Computed values

At the HSE06 hybrid DFT level, interstitial H paired with a substitutional vanadium impurity at the Si site in 4H-SiC (4H polytype, charge +1, spin 1/2, on the quasi-cubic site of Si, about C1 symmetry, nucleus: V with 1 H at 1.85 Å, 4 C at 1.89 to 2.19 Å and 3 Si at 2.55 to 2.62 Å, part of the defect and with the most spin) (remark: not checked against measurements) shows a quadrupole coupling constant e²qQ/h for ⁵¹V of -8.08 MHz and a nuclear quadrupole coupling asymmetry η of 0.82.
At the PBEsol on HSE06 geometries level, a substitutional vanadium impurity at the La site in A-type La$_{2}$O$_{3}$ (charge 0, spin 1, about C3v symmetry, nucleus: V with 4 O at 1.91 to 1.97 Å, part of the defect and with the most spin) (remark: not checked against measurements) shows a quadrupole coupling constant e²qQ/h for ⁵¹V of 0.50 MHz.
According to DD-PBE0 on HSE06 geometries, vanadium (V, which isn't a vacancy) on Hf's site in monoclinic HfO2 (space group P21/c) (charge +2, spin 1/2, about C1 symmetry, nucleus: V with 6 O at 1.73 to 2.25 Å, part of the defect, 2.85 Å from the atom with the most spin) (remark: not checked against measurements; a lower, rearranged state exists) has a quadrupole coupling constant e²qQ/h for ⁵¹V of -3.08 MHz.